Computed values

r2SCAN+rVV10 run on Y8Pt3Te4S [R-3m] finished: Y 4d PDOS per atom integrated over occupied states = 2.0, band center ε_4d − EF of occupied Y states = -2.96 eV, Pt 5d PDOS per atom integrated over occupied states = 9.0, band center ε_5d − EF of occupied Pt states = -3.75 eV, Te 5s PDOS per atom integrated over occupied states = 1.7, band center ε_5s − EF of occupied Te states = -12.09 eV
r2SCAN+U run on MgCrSF5 [P-1] finished: average Bader volume of Mg = 4.7 Å3, average Bader volume of Cr = 7.9 Å3, average Bader volume of S = 22.8 Å3, average Bader volume of F = 14.4 Å3
r2SCAN run on CsMgCoH6 [P312] finished: band-gap shift per unit pressure = 49.6 meV/GPa, calculated derivative of the band gap with respect to ln V = -1.56 eV, calculated change in the smallest direct energy gap per unit volumetric strain = -1.26 eV, bulk modulus B = 31.5 GPa
r2SCAN+rVV10 run on Ba10Sn5Te14S6 [Pm], 119Sn Mössbauer spectrum finished: average isomer shift relative to CaSnO3 or SnO2 = 1.64 mm/s